Within r2SCAN+rVV10, a-(SnO2)0.883(In2O3)0.117 (remark: a learned potential made the glass) is found to have a density of 6.663 g/cm³, a Young's modulus of 129 GPa, a mean coordination of the cations of 5.91, a mean bond length of 2.090 Å and a formation energy of -1.75 eV/atom.

Within DFT-r2SCAN, amorphous Fe75B6P19 alloy (remark: a learned potential made the glass) is found to have a density of 7.039 g/cm³, a mean coordination of 12.0, a mean bond length of 2.523 Å and a formation energy of -0.112 eV/atom.